First-principles data

| Formula | Symmetry | System | Functional | Result | experiment |
|---|---|---|---|---|---|
| AlAs | - | - | PBE | computed E_gap 1.5 eV | band gap 2.16 eV (approximate) |
| WNbSi4 | C2/m | under -3% of biaxial strain in the (001) plane ({101} on the underlying tetragonal axes) | PBEsol | a-axis length 8.355 Å; b lattice parameter 3.131 Å; c lattice constant 6.591 Å | - |